Calculated properties

## A15 Nb3Al (Pm-3n), neutral Nb-on-Al antisite, 32-atom cell
SCAN results
average DOS within approximately ±0.4 eV of the Fermi level: 1.082 states/eV per atom

## LiBiCl2Br2 (No. 65), two-dimensional crystal, 1 monolayer
PBE+D3(BJ) results
ΔEf: -1.20 eV per atom

## Ag2CO3 (P21/m), (001) surface, 4.9 Å film
LDA results
remark: doubtful: it includes the strain energy of another functional's geometry
γ_surf: 0.72 J/m2

## ordered Hf0.5Ti0.5O2 (No. 14)
PBE results
computed band-gap energy: 2.12 eV
observed: Hf0.5Ti0.5O2 (orthorhombic, Pbcn): optical gap = 3.42 eV (film, as deposited, indirect allowed transition, XPS Hf:Ti 0.48:0.52, optical absorption)

## MnFePBr (No. 25), two-dimensional crystal, layer count 4
LDA results
magnetization M: 1.00 μB/atom

## YScGaN3 (No. 156), Ge-on-N substitution (GeN) (next to 3 Ga and 3 Sc), substituted fraction x = 1/12
HSE06 results
computed energy gap between occupied and unoccupied states: 0.000 eV

## ordered Hf0.5Ti0.5N (No. 123), neutral Ti vacancy defect (VTi), 32-site supercell, all Δμ = 0 relative to the elemental phases
LDA results
ΔEf: 3.22 eV

## NaCuSe (No. 67), at a (110) biaxial strain of +0.8%
LDA results
computed energy gap between occupied and unoccupied states: 0.000 eV

## ordered Ga0.5Al0.5As0.5Sb0.5 (No. 25), Fe-on-Ga substitution (FeGa), dopant: Fe, 25%
HSE06 results
computed energy gap between occupied and unoccupied states: 0.000 eV
highest spin magnetic moment among all atomic sites: 3.301 Bohr magnetons

## β-trisilicon tetranitride, neutral Si vacancy defect (VSi), 28 atoms per supercell
PBE+D3(BJ) results
total magnetic moment per cell: 3.912 Bohr magnetons
highest spin magnetic moment among all atomic sites: 0.816 Bohr magnetons

## GaAlNP (No. 17)
LDA results
remark: doubtful
average DOS within approximately ±0.4 eV of the Fermi level: 0.058 states/eV per atom

## ordered Sn0.25Ge0.125Si0.625 (No. 8)
GFN1-xTB (tight binding) results
mean atomic volume: 24.3 Å^3/atom